Computed values

KCmGeSe4 (P21) / r2SCAN+rVV10 / calculated band gap: 2.01 eV
rhombohedral Co-Ni-Rh-Al compound Co$_{2}$NiRhAl$_{4}$ (R-3m) / r²SCAN / calculated band gap: 0.00 eV